ordered Cd$_{0.5}$Zn$_{0.5}$Te (R3m), -3% (0001) biaxial strain | DFT (PBEsol) (remark: doubtful) | energy relative to the unstrained cell 15.47 meV/atom
NaZnAs (P4/nmm), +0.75% (001) biaxial strain | SevenNet-l3i5 (machine-learned potential) | energy relative to the unstrained cell 0.443 meV/atom | mean in-plane stress, positive in tension 0.453 GPa
Ga$_{2}$AlSb$_{3}$ (C2/m), +1% (001) biaxial strain | PET-OMat-S (machine-learned potential) | energy relative to the unstrained cell 1.311 meV/atom | mean in-plane stress, positive in tension 0.872 GPa
Cs$_{2}$YAgCl$_{6}$ (Fm$\bar{3}$m), -1% (001) biaxial strain | PET-OMAD-S (machine-learned potential) | energy relative to the unstrained cell 0.909 meV/atom | mean in-plane stress, positive in tension -0.510 GPa
GeBi$_{2}$Sb$_{2}$Te$_{7}$ (P$\bar{3}$m1), uniaxial [11$\bar{2}$0] strain of -1.5% | rev-vdW-DF2 | energy relative to the unstrained cell 1.321 meV/atom | uniaxial stress, positive in tension -0.828 GPa
ordered Cd$_{0.25}$Zn$_{0.75}$Se$_{0.75}$Te$_{0.25}$ (Cm), uniaxial [010] strain of -2.4% | DFT (PBEsol) | energy relative to the unstrained cell 3.070 meV/atom | uniaxial stress, positive in tension -1.569 GPa
Ir$_{2}$CoAl$_{3}$ (C2/m), uniaxial [010] strain of -1.2% | SevenNet-0 (machine-learned potential) | energy relative to the unstrained cell 0.457 meV/atom | uniaxial stress, positive in tension -0.918 GPa
HfPtS$_{4}$ (P2/m), -2.4% (100) biaxial strain | rev-vdW-DF2 | energy relative to the unstrained cell 11.44 meV/atom | mean in-plane stress, positive in tension -3.708 GPa
ordered In$_{0.5}$Ga$_{0.5}$N (Cm), sheared by +5.4% between the [100] and [010] axes | GFN1-xTB (tight binding) | energy relative to the unstrained cell 4.526 meV/atom | shear stress 1.800 GPa
TiCoCu2 (P4mm), +1.5% biaxial strain in the (001) plane, other dimensions held | DFT-LDA (remark: doubtful: it includes the strain energy of another functional's geometry) | energy relative to the unstrained cell 19.73 meV/atom
ordered Ge$_{0.75}$Sn$_{0.25}$Se$_{0.875}$Te$_{0.125}$ (Pm), +3% (001) biaxial strain | r2SCAN meta-GGA | energy relative to the unstrained cell 9.442 meV/atom | mean in-plane stress, positive in tension 0.041 GPa
MoTe$_{2}$, nanosheet, isotropic in-plane strain of +1.6% | MACE-MPA-0 (machine-learned potential) | energy relative to the unstrained cell 5.081 meV/atom | mean in-plane stress, positive in tension 1.318 N/m
MgCd3O4 (P3m1), +1% uniaxial strain along [0001], other dimensions held | DFT-LDA | energy relative to the unstrained cell 0.662 meV/atom | uniaxial stress, positive in tension 1.721 GPa
1T-HfSe$_{2}$, (0001) biaxial strain, ε$_{∥}$ = -4.5%, ε$_{⊥}$ = 0 | optB86b-vdW | energy relative to the unstrained cell 47.42 meV/atom | mean in-plane stress, positive in tension -7.107 GPa
wurtzite Si$_{0.5}$Ge$_{0.5}$, [1$\bar{1}$00] axis strained by +2%, remaining dimensions unchanged | PW91 | energy relative to the unstrained cell 4.185 meV/atom | uniaxial stress, positive in tension 3.001 GPa
Ga$_{2}$AlBP$_{4}$ (Pm), (001) biaxial strain, ε$_{∥}$ = -4.5%, ε$_{⊥}$ = 0 | PET-MAD-S 1.6 (machine-learned potential) | energy relative to the unstrained cell 59.89 meV/atom | mean in-plane stress, positive in tension -13.04 GPa
Al$_{2}$O$_{3}$ (R$\bar{3}$), sheared by +1.5% between the [1$\bar{1}$00] and [0001] axes | PET-OMat-S (machine-learned potential) | energy relative to the unstrained cell 0.609 meV/atom | shear stress 1.379 GPa
ordered TiS$_{0.5}$Se$_{1.5}$, nanosheet, in-plane uniaxial ε = -0.75%, ⊥ shortest lattice translation | DFT-LDA | energy relative to the unstrained cell 0.628 meV/atom | uniaxial stress, positive in tension -0.500 N/m
TaNb5Mo6Al4 (C2), +2.4% biaxial strain in the (001) plane | SevenNet-l3i5 (machine-learned potential) | energy relative to the unstrained cell 20.60 meV/atom | mean in-plane stress, positive in tension 8.099 GPa
MgYAuPb (F$\bar{4}$3m), +1% (001) biaxial strain | AM05 (remark: doubtful) | energy relative to the unstrained cell 0.034 meV/atom
perovskite KMgH$_{3}$, +1.5% (001) biaxial strain | DFT (PBE) | energy relative to the unstrained cell 1.323 meV/atom | mean in-plane stress, positive in tension 1.051 GPa
K$_{2}$SiF$_{6}$ (Fm$\bar{3}$m), (111) biaxial strain, ε$_{∥}$ = +1%, ε$_{⊥}$ = 0 | PET-MAD-S 1.6+D3(BJ) (machine-learned potential) | energy relative to the unstrained cell 0.505 meV/atom | mean in-plane stress, positive in tension 0.586 GPa
orthorhombic SrRuO$_{3}$, sheared by +3% between the [010] and [001] axes | MACE-MPA-0 (machine-learned potential) | energy relative to the unstrained cell 1.991 meV/atom | shear stress 1.698 GPa
B1 BaTe, [001] axis strained by +2.4%, remaining dimensions unchanged | DFT (PBE) | energy relative to the unstrained cell 4.763 meV/atom | uniaxial stress, positive in tension 1.364 GPa
Ni3Zn3Ge2 (Pm), +0.5% biaxial strain in the (001) plane | PET-OMat-S (machine-learned potential) | energy relative to the unstrained cell 0.317 meV/atom | mean in-plane stress, positive in tension 0.785 GPa
beta-Ga2O3 (C2/m), +3% uniaxial strain along [010] | DFT (PBE) | energy relative to the unstrained cell 6.845 meV/atom | uniaxial stress, positive in tension 6.698 GPa
Ga$_{2}$B$_{3}$P$_{5}$ (Imm2), uniaxial [001] strain of -1.2% | DFT (PBEsol) | energy relative to the unstrained cell 1.324 meV/atom | uniaxial stress, positive in tension -2.406 GPa
A-site-ordered perovskite BaLaCo2O6 (P4/mmm), +1.5% shear strain between [001] and [110] | PET-OMat-S (machine-learned potential) | energy relative to the unstrained cell 0.814 meV/atom | shear stress 1.399 GPa
ordered GaP$_{0.5}$Sb$_{0.5}$ (P$\bar{4}$m2), (001) biaxial strain, ε$_{∥}$ = +2.4%, ε$_{⊥}$ = 0 | DFT (PBE) | energy relative to the unstrained cell 10.48 meV/atom | mean in-plane stress, positive in tension 2.789 GPa
ScPb2TaO6 (Pmm2), -1% biaxial strain in the (001) plane | DFT (PBEsol) | energy relative to the unstrained cell 2.123 meV/atom | mean in-plane stress, positive in tension -2.317 GPa
Li$_{8}$HfO$_{6}$ (R$\bar{3}$), +3% (0001) biaxial strain | MACE-MPA-0+D3(BJ) (machine-learned potential) | energy relative to the unstrained cell 10.43 meV/atom | mean in-plane stress, positive in tension 6.095 GPa
VTiCN (P4/mmm), uniaxial [001] strain of +2% | GFN1-xTB (tight binding) | energy relative to the unstrained cell 3.903 meV/atom | uniaxial stress, positive in tension 6.374 GPa